Computed values

| formula | space group | system | functional | remark | result |
|---|---|---|---|---|---|
| Ca3Ti2O7 | Cmc21 | Fe on Ti's site | r²SCAN, against HSE06's band edges | - | defect's donor level, below the conduction-band bottom 2.18 eV; defect's acceptor level, above the valence-band top 2.00 eV; defect's deepest level, from the nearer band edge 2.00 eV |
| Mg4CdSe5 | P3m1 | Tl on Cd's site | r²SCAN+rVV10, against HSE06's band edges | - | defect's donor level, below the conduction-band bottom 1.10 eV; defect's acceptor level, above the valence-band top 1.61 eV; defect's deepest level, from the nearer band edge 1.10 eV; peak of the defect's emission 1.07 eV; defect's classical barrier to capture 0.64 eV |
| ordered MgGeAs$_{1.5}$P$_{0.5}$ | No. 5 | point defect Ag$_{i}$ | r²SCAN, against HSE06's band edges | - | defect's donor level, below the conduction-band bottom 0.26 eV; defect's acceptor level, above the valence-band top 1.63 eV; defect's deepest level, from the nearer band edge 0.26 eV |
| ZnHfN2 | P3m1 | interstitial P | r²SCAN, against HSE06's band edges | - | defect's donor level, below the conduction-band bottom 1.44 eV; defect's acceptor level, above the valence-band top 1.92 eV; defect's deepest level, from the nearer band edge 1.44 eV |
| ordered Mg$_{0.75}$Hg$_{0.25}$S | No. 215 | point defect Na$_{i}$ | r²SCAN, against HSE06's band edges | - | defect's donor level, below the conduction-band bottom 0.30 eV; defect's acceptor level, above the valence-band top 2.82 eV; defect's deepest level, from the nearer band edge 0.30 eV |
| ordered Cd$_{0.5}$Zn$_{0.5}$S | No. 115 | point defect Cu$_{Zn}$ | r²SCAN, against HSE06's band edges | - | defect's donor level, below the conduction-band bottom 2.34 eV; defect's acceptor level, above the valence-band top 1.10 eV; defect's deepest level, from the nearer band edge 1.10 eV |
| Zn$_{2}$HfO$_{4}$ | No. 12 | point defect Co$_{i}$ | r²SCAN, against HSE06's band edges | - | defect's donor level, below the conduction-band bottom 0.29 eV; defect's deepest level, from the nearer band edge 1.83 eV |
| MgZnSi2As4 | I-4 | Ir on Si's site | r²SCAN, against HSE06's band edges | - | defect's donor level, below the conduction-band bottom 1.06 eV; defect's acceptor level, above the valence-band top 1.18 eV; defect's deepest level, from the nearer band edge 0.75 eV |
| Bi$_{3}$NbO$_{7}$ | No. 20 | point defect Pb$_{Bi}$ | r²SCAN, against HSE06's band edges | - | defect's donor level, below the conduction-band bottom 1.98 eV; defect's deepest level, from the nearer band edge 1.07 eV; dopant acceptor level above the valence-band top 1.07 eV |
| tetragonal rubidium uranium sulfide Rb2US4 | No. 139 | Fe_{i} | r²SCAN+rVV10, against HSE06's band edges | - | defect's donor level, below the conduction-band bottom 0.75 eV; defect's deepest level, from the nearer band edge 0.62 eV |
| AgAsS | Pnma | interstitial Co | r²SCAN, against HSE06's band edges | - | defect's donor level, below the conduction-band bottom 0.56 eV; defect's deepest level, from the nearer band edge 0.04 eV |
| Cd3BeS4 | I-42m | Al on Be's site | a hydrogen-like model (on r²SCAN's band mass) | a hydrogen-like estimate | defect's donor level, below the conduction-band bottom 0.04 eV; defect's deepest level, from the nearer band edge 0.04 eV |